At the r2SCAN meta-GGA level, the Hf_Ge[0] defect in HfRh6Ge3P (P-6m2) (33 atoms/cell) shows an average nearest-neighbor outward relaxation at the defect site of 0.070 angstrom and a greatest distance moved by any host atom of 0.185 angstrom.
According to r2SCAN meta-GGA, the Zr_Zn[0] defect (site 1 of 4) in HfZr3Zn8 (P3m1) (36 atoms/cell) has an average nearest-neighbor outward relaxation at the defect site of 0.119 angstrom and a greatest distance moved by any host atom of 0.131 angstrom.
At the r2SCAN+D3(BJ) level, the V_Ti[0] defect in TiTe2 (R-3m) (36 atoms/cell) shows an average nearest-neighbor outward relaxation at the defect site of -0.014 angstrom and a greatest distance moved by any host atom of 0.126 angstrom.
At the r2SCAN meta-GGA level, the V_Mo[0] defect (site 1 of 5) in WMo11 (Immm) (24 atoms/cell) shows an average nearest-neighbor outward relaxation at the defect site of -0.015 angstrom and a greatest distance moved by any host atom of 0.020 angstrom.